Computed values

G0W0 with the Wannier-Mott model (from r2SCAN) run on triclinic As6Br2CaHg3O18 [P1, triclinic] finished: lowest direct excitonic transition energy from G₀W₀ and the Bethe–Salpeter equation = 3.58 eV
G0W0 with the Bethe-Salpeter equation (from r2SCAN) run on tetragonal O5PdTe2 [P-421m, tetragonal] finished: lowest direct excitonic transition energy from G₀W₀ and the Bethe–Salpeter equation = 2.35 eV